cubic YLaAl4 (F-43m) / GGA-PBEsol / density of states within about 0.2 eV of the Fermi level: 0.673 states/eV per atom / shear modulus (Hill average): 52.03 GPa / Young's modulus (Hill average): 127.2 GPa / elastic constant C11: 153.6 GPa / elastic constant C12: 37.80 GPa / elastic constant C44: 48.44 GPa
trigonal Sn2Ge13Si (P3m1) / r²SCAN / energy of formation: 0.05 eV per atom